Computed values

When an O atom (bonded to 2 Ga and 1 Zn at 1.83 to 1.94 Å) in Ga-Zn-O in the amorphous phase (Ga:Zn at. ratio 1:1) (melt-quench model no. 8, without defects) is calculated with HSE06 on r2SCAN geometries (remark: such values missed their lab check; a learned potential made the glass), the ¹⁷O quadrupolar coupling constant C_Q is 5.40 MHz.